First-principles data

* ferroelectric LiTaO3, (11-20) face, 7.8 Å thick: r²SCAN electron affinity (EA) 3.7 eV